Calculated properties

Calculations on the reaction Ge-H* + SiCl4 → Ge-Cl* + SiHCl3 (ligand's swap with surface hydrogen) on Ge(100)-(2×1)-H with singly H-terminated dimer atoms (lateral cell area of 1.28 nm²) with ωB97M-V//r2SCAN+rVV10 with a CCSD(T) cluster correction (remark: not checked against measurements) yield an E_ads of the unreacted molecule (negative = bound) of -0.43 eV, a reaction energy after desorption of the gaseous product, relative to the separated reactants of 0.10 eV, a reaction energy from separated reactants to adsorbed products, before desorption of -0.27 eV and a ΔE_des of the gaseous product of 0.37 eV. Calculations on an O atom (bonded to 1 In, 1 Ga and 2 Zn at 1.89 to 2.20 Å) in amorphous In-Ga-Zn oxide (In:Ga:Zn = 2:1:3) (defect-free, quenched sample 5) with DFT (r2SCAN) (remark: such values missed their lab check; a learned potential made the glass) yield a ¹⁷O NMR quadrupolar coupling parameter C_Q of 3.39 MHz and an asymmetry ηQ of the quadrupole coupling tensor of 0.69. Calculations on Br migration by the interstitial mechanism in Ni2Si (space group Pnma) (at rest Br takes a site of Si and pushes that atom out, in the fastest direction, along [001]) with r2SCAN + harmonic transition-state theory (remark: not checked against measurements; the whole cell distorts with the interstitial, so it may depend much on the cell's size; the small cell strains the interstitial, raising its energy; the small cell strains the saddle, raising its energy; the whole cell distorts at a saddle, so it may depend much on the cell's size; one saddle of the network is mostly a move of host atoms, with an assumed prefactor; an unconverged hop may be higher; a lower path may have been missed; most of the impurity would be trapped at vacancies, so a measured diffusivity would be lower) yield a base-10 logarithm of the diffusivity D (m²/s) at 100 °C of -19.4, a base-10 logarithm of the diffusivity D (m²/s) at 400 °C of -13.8, a base-10 logarithm of the diffusivity D (m²/s) at 800 °C of -11.4, an effective activation energy of diffusivity, −kB d(ln D)/d(1/T), at 400 °C of 0.90 eV and a log10 of the diffusion pre-exponential factor D0 (m²/s) at 400 °C of -7.1. With hybrid DFT (HSE06), we obtain for interstitial H near the Si3N4/GaN(1-100) interface (3.4 Å inside a-Si3N4 from interface 2, coordinated by 1 N (q = +1) or 1 Si (q = -1)) (remark: one site in one model; one charge is only metastable; not converged with the cell's size; this method missed its lab check) a thermodynamic charge transition level ε(+1/-1) referenced to the GaN valence band maximum of 3.68 eV, an EC − Et (+1/-1, GaN) of -0.47 eV, a +1/-1 trap level above the valence band edge of amorphous Si3N4 of 2.72 eV and an Ec − E(+1/-1), amorphous Si3N4 of 1.72 eV. Calculations on an O atom (neighbours Zn at 1.93 Å (which has 4 O), Zn at 1.98 Å (4 O), In at 2.02 Å (5 O), Zn at 2.18 Å (5 O)) in amorphous In-Zn-O with In:Zn = 1:2 (pristine, quenched model 5, 1 eV broadening, energies calibrated against the measured ZnO peak) with r2SCAN with a full core hole (remark: such values missed their lab check; a learned potential made the glass) yield a leading-edge position of the O K-edge XAS at σ_abs = 0.25 Mb of 531.63 eV, an O K-edge XAS intensity-weighted average energy (IWAE, 528–548 eV) of 538.70 eV, an O K-edge XAS peak position (1st of 2 peaks) of 534.3 eV and an energy of the 2nd of 2 peaks in the O K-edge XANES of 537.9 eV. Calculations on C in-diffusion at the Al-terminated (110) surface of γ-TiAl (indices of the four-atom cell, 1.5 C atoms/nm², from its most stable site up to 2.15 Å deep to that 2.15 to 5 Å deep) with BEEF-vdW on rescaled rev-vdW-DF2 geometries (remark: not checked against measurements; a whole plane shifted sideways, so it may depend on the slab's size) yield an overall electronic energy barrier (w/o ZPVE) of 2.48 eV. Calculations on a sulfur-for-nitrogen substitution neighboring a vacant nitrogen site in wurtzite gallium(III) nitride (space group #186) (M_tot = 0 μ_B at q = +2, M_tot = 1 μ_B at q = +1) with HISS (remark: the pair isn't bound at some charges; from an extrapolated curve; such barriers missed their lab check, and real ones can be far lower) yield a classical e⁻ capture barrier (CCD curve crossing, q_initial = +2) of 0.05 eV. Calculations on an antiparallel bilayer of GaSe-type AlS on HfS2 with its upper layer shifted 1/6 of the cell's long diagonal from AbC CbbC stacking (notation read upward, anions as capital letters, coherently strained to a shared lattice, AbC-AccA at 1/3) with r2SCAN+rVV10 (remark: not checked against measurements) yield an energy relative to AbC AccA stacking of 39.66 meV per unit cell, a perpendicular distance between facing atomic planes of neighbouring layers of 3.467 Å and an out-of-plane potential difference (top minus bottom, in vacuum) of 98.2 mV. Calculations on Cd(C3H2O4)(OH)(H2O)3⁻ (aq) (distorted trigonal bipyramidal, singlet, ligand bound by 1 carboxyl O; ligand, in any protonation state: malonate) with ωB97M-V/SMD//B3LYP-D4 with no outer waters yield a Cd–O(carboxyl) Wiberg bond index of 0.12, a Cd–hydroxido Wiberg BO of 0.29, a min. Cd–O(aqua) Wiberg bond order (WBO) of 0.08 and a largest Cd–O(water) Wiberg bond index of 0.10. With HISS, we obtain for substitutional C on an O site near the amorphous HfO2/amorphous In3GaZn2O8 interface (z = 2.5 Å into amorphous In3GaZn2O8, with z = 0 at interface 1) (remark: one site in one model; the glass itself may hold the carrier; includes a wider rearrangement of the stack; its depth differs with its charge; the same calculation in HSE06 missed its lab check) a +6/+4 trap level above the valence band edge of amorphous In3GaZn2O8 of 3.09 eV and a +4/+2 trap level above the valence band edge of amorphous In3GaZn2O8 of 3.09 eV. Calculations on Cd/1T-TiS2 monolayer with one upper-face S monovacancy (one Cd atom, no substrate) with RPBE on r2SCAN+rVV10 geometries (remark: not checked against measurements) yield a through-sheet diffusion barrier from above, starting at the landing site of 2.25 eV and an energy barrier for penetration through the sheet from below, measured from the landing site of 1.71 eV. Calculations on the step Rh(acac)3* → Rh(CH3C(O)CHC(CH2)O)(acac)2* + H* on the (111) face of rhodium precovered by 11.4 Al atoms per nm² (1.57 nm² cell, acac: acetylacetonate) with harmonic transition-state theory on r2SCAN+rVV10//rev-vdW-DF2 (remark: the same calculation in rev-vdW-DF2 missed its lab check on clean surfaces' barriers; the surface itself rearranges; the layer has a lower arrangement that the search missed; the search may have missed a lower arrangement of the layer; the slab's lower magnetic state isn't used; may be too fast, as any rise to the separated fragments isn't counted) yield a 200 °C forward rate constant, log10(k/s⁻¹) of 4.7, a 300 °C forward rate constant, log10(k/s⁻¹) of 6.0 and a 400 °C forward rate constant, log10(k/s⁻¹) of 7.0.